Simulation summary

- a-HfO$_{2}$ on monolayer MoS$_{2}$, O atom (bonded to 1 H at 0.96 Å and 2 Hf at 2.12 to 2.18 Å; 1.2 Å into the amorphous HfO2 from the interface) in a stack: PBEsol ΔSCF on HSE06+D3(BJ) geometries (remark: atoms' shifts narrowly missed their lab check; one small model of the interface) core-level O 1s binding-energy shift (relative to the mean line inside the amorphous HfO2) 1.41 eV, initial-state part of the O 1s shift (relative to the mean line inside the amorphous HfO2) 0.78 eV, final-state (screening) part of the O 1s shift (relative to the mean line inside the amorphous HfO2) 0.63 eV
- bixbyite indium oxide in #206, $\mathrm{Si_{In}}$-$\mathrm{O_{i}}$ complex, charge -1, on the In site with 6 O at 2.13 to 2.23 Å, atom: O with 1 Si at 1.63 Å and 3 In at 2.15 to 2.37 Å, part of the defect: HSE06 ΔSCF on r²SCAN geometries (remark: such values missed their lab check) core-level O 1s binding-energy shift (relative to the perfect crystal) -0.04 eV
- amorphous InGaZnO4 (cooled at 270 K/ps), O atom (neighbours Ga at 1.83 Å (which has 4 O), Ga at 1.85 Å (4 O), Zn at 1.98 Å (5 O); 3.2 Å from the defect) at an O vacancy holding one H (charge +1; as H on metal; the missing O was bonded to 2 In and 2 Zn; nearest metals Zn at 2.0 Å, Zn at 2.0 Å, In at 2.1 Å, Zn at 3.2 Å and Ga at 3.3 Å): LAK ΔSCF on r²SCAN geometries (remark: not checked against measurements; a learned potential made the glass; includes a lasting rearrangement of the glass; without the cell's charged background, about 0.2 eV higher per unit of positive charge) core-level O 1s binding-energy shift (relative to its element's mean in the defect-free film) 0.11 eV
- HfO2 on Ge(001), O atom (bonded to 1 Ge at 1.73 Å and 1 Hf at 2.14 Å with an angle of 135°; 1.2 Å into the amorphous HfO2 from the interface) in a stack: PBEsol ΔSCF on HSE06 geometries (remark: atoms' shifts narrowly missed their lab check; one small model of the interface) core-level O 1s binding-energy shift (relative to the mean line inside the amorphous HfO2) -0.15 eV, initial-state part of the O 1s shift (relative to the mean line inside the amorphous HfO2) 0.32 eV, final-state (screening) part of the O 1s shift (relative to the mean line inside the amorphous HfO2) -0.47 eV
- Al$_{2}$O$_{3}$ on In$_{3}$GaZn$_{2}$O$_{8}$ (both amorphous), O atom (bonded to 2 Ga at 1.79 to 2.01 Å and 1 Zn at 1.95 Å; 3.5 Å from the defect's centre; 1.5 Å into the amorphous In3GaZn2O8 from the interface) at an O vacancy (charge +2; 0.1 Å into the amorphous In3GaZn2O8 from the interface) in a stack: PBEsol ΔSCF on HSE06 geometries (remark: atoms' shifts narrowly missed their lab check; one small model of the interface; includes a wider rearrangement of the stack; atoms move off their sites) core-level O 1s binding-energy shift (relative to the mean line inside the amorphous In3GaZn2O8 without the defect) 0.58 eV, initial-state part of the O 1s shift (relative to the mean line inside the amorphous In3GaZn2O8 without the defect) 0.28 eV, final-state (screening) part of the O 1s shift (relative to the mean line inside the amorphous In3GaZn2O8 without the defect) 0.30 eV
- rutile SnO2 in P42/mnm, vacancy of O, charge 0, atom: O with 3 Sn at 2.07 to 2.08 Å, 2.9 Å from the defect: PBEsol ΔSCF on r²SCAN geometries (remark: such values missed their lab check) core-level O 1s binding-energy shift (relative to the perfect crystal) 0.01 eV
- Al$_{2}$O$_{3}$ on InGaZnO$_{4}$ (both amorphous), O atom (bonded to 1 Al at 1.81 Å and 2 In at 2.02 to 2.15 Å; 1.9 Å into the amorphous InGaZnO4 from the interface) in a stack: r²SCAN ΔSCF on HSE06 geometries (remark: atoms' shifts narrowly missed their lab check; one small model of the interface) core-level O 1s binding-energy shift (relative to the mean line inside the amorphous InGaZnO4) -1.07 eV
- bare Cu(111), O atom (bonded to H and C, and to Cu of the surface) of intact adsorbed EtOH, coverage 1.14 per nm²: r²SCAN ΔSCF on r²SCAN+rVV10 geometries (remark: not checked against measurements) core-level O 1s binding-energy shift (relative to O bonded to H and C in gaseous EtOH, after adding the adsorbate-free surface's work function) -0.83 eV, initial-state part of the O 1s shift (relative to O bonded to H and C in gaseous EtOH, after adding the adsorbate-free surface's work function) 2.16 eV, final-state (screening) part of the O 1s shift (relative to O bonded to H and C in gaseous EtOH, after adding the adsorbate-free surface's work function) -2.99 eV
- m-HfO$_{2}$(001) on a-SiO$_{2}$, O atom (bonded to 2 Hf at 1.92 to 1.93 Å with an angle of 139°; 2.3 Å from the defect's centre; 0.3 Å into the monoclinic HfO2 from the interface) at interstitial H (charge -1; 1.2 Å into the monoclinic HfO2 from the interface) in a stack: HSE06 ΔSCF (remark: atoms' shifts narrowly missed their lab check; one small model of the interface) core-level O 1s binding-energy shift (relative to the mean line inside the monoclinic HfO2 without the defect) -1.19 eV
- HfO$_{2}$/SiO$_{2}$ gate stack on Si$_{0.75}$Ge$_{0.25}$(001) biaxially strained to Si, O atom (bonded to 2 Si at 1.60 to 1.68 Å with an angle of 147°; 2.6 Å from the defect's centre; at the Si0.75Ge0.25/SiO2 interface at the channel's upper face) at interstitial H (charge +1; 0.9 Å into the Si0.75Ge0.25 from the Si0.75Ge0.25/SiO2 interface at the channel's upper face) in a stack: HSE06 ΔSCF (remark: atoms' shifts narrowly missed their lab check; one small model of the interface; the alloy is an ordered stand-in) core-level O 1s binding-energy shift (relative to the mean line inside the amorphous SiO2 on the channel's upper face without the defect) -0.05 eV
- Al$_{2}$O$_{3}$ (amorphous) on (11$\bar{2}$0) ZnO, O atom (bonded to 3 Zn at 1.88 to 1.91 Å; 0.8 Å into the ZnO from the interface) in a stack: PBEsol ΔSCF on HSE06 geometries (remark: atoms' shifts narrowly missed their lab check; one small model of the interface) core-level O 1s binding-energy shift (relative to the mean line inside the ZnO) -0.65 eV, initial-state part of the O 1s shift (relative to the mean line inside the ZnO) -0.75 eV, final-state (screening) part of the O 1s shift (relative to the mean line inside the ZnO) 0.10 eV
- silanol-terminated SiO$_{2}$ (α-cristobalite, (101) face) with 4.9 single ≡Si–OH sites per nm², O atom (in C4H12NO3Si; bonded to H and O; accepting 2 H bonds from O, donating an H bond to O) of the adsorbed product of the step O-SiMe2(NMe2)* + O3 → O-SiMe2(NMeCH2-OOOH)* (earlier: SiMe2(NMe2)2 binds at O-H and loses NMe2 as HNMe2), adsorbate coverage of 0.61 per nm²: r²SCAN ΔSCF on r²SCAN+rVV10 geometries (remark: not checked against measurements; the product may have lower forms; less sure, as electrons probably drifted into a level that the hole pulls down) core-level O 1s binding-energy shift (relative to O bonded to O in gaseous O3) -2.12 eV, final-state (screening) part of the O 1s shift (relative to O bonded to O in gaseous O3) -1.50 eV
- a-HfO$_{2}$/a-SiO$_{2}$ between TiN(001) electrodes with 1.7 extra O atoms per nm², O atom (bonded to 1 Ti at 2.06 Å, 2 Hf at 2.14 to 2.21 Å and 1 La at 2.48 Å; bonded to the added La; 2.1 Å into the amorphous HfO2 from the electrode's outer plane) at La on Hf's site (2.9 Å into the amorphous HfO2 from the electrode's outer plane) in a stack: r²SCAN ΔSCF (remark: atoms' shifts narrowly missed their lab check; one small model of the interface; includes a wider rearrangement of the stack) core-level O 1s binding-energy shift (relative to the same atom without the defect) -0.44 eV
- orthorhombic Hf0.5Zr0.5O2(100) on amorphous SiO2, O atom (bonded to 2 Zr at 2.04 to 2.08 Å and 1 Hf at 2.15 Å; 1.9 Å into the orthorhombic Hf0.5Zr0.5O2 from the interface) in a stack: PBEsol ΔSCF on HSE06 geometries (remark: atoms' shifts narrowly missed their lab check; one small model of the interface; the alloy is an ordered stand-in) core-level O 1s binding-energy shift (relative to the mean line inside the orthorhombic Hf0.5Zr0.5O2) -0.17 eV, initial-state part of the O 1s shift (relative to the mean line inside the orthorhombic Hf0.5Zr0.5O2) -0.21 eV, final-state (screening) part of the O 1s shift (relative to the mean line inside the orthorhombic Hf0.5Zr0.5O2) 0.04 eV
- amorphous multicomponent oxide with In, Ga and Zn cations in a mole ratio of 1:1:4, O atom (of a hydroxyl; neighbours Zn at 2.01 Å (which has 4 O), Zn at 2.09 Å (5 O), In at 2.21 Å (6 O); H at 0.974 Å; 0.97 Å from the defect) at interstitial H (charge +1; as a hydroxyl; nearest metals Zn at 2.3 Å, Zn at 2.5 Å, Zn at 2.5 Å, In at 2.6 Å and Ga at 2.7 Å): r²SCAN ΔSCF (remark: a learned potential made the glass; without the cell's charged background, about 0.2 eV higher per unit of positive charge) core-level O 1s binding-energy shift (relative to its element's mean in the defect-free film) 1.86 eV
- Al$_{2}$O$_{3}$/GaN(0001), O atom (bonded to 3 Al at 1.72 to 1.89 Å; 3.7 Å from the defect's centre; 2.9 Å into the amorphous Al2O3 from the interface at the Ga face (0001) of GaN) at an O vacancy (charge 0; 2.7 Å into the amorphous Al2O3 from the interface at the Ga face (0001) of GaN) in a stack: HSE06 ΔSCF (remark: atoms' shifts narrowly missed their lab check; one small model of the interface; the glass has partly ordered) core-level O 1s binding-energy shift (relative to the same atom without the defect) -0.05 eV